r2SCAN meta-GGA predicts that a (110)-oriented film of Ca₃Mg₂Al (about 11 Å thick, with La for the outermost Ca) has a calculated band gap of 0.0 eV.
TM predicts that a (11-20)-oriented film of RbNaTlBi (about 11 Å thick (on the ordered crystal's own axes), with In for the outermost Na) has an IP of 3.4 eV.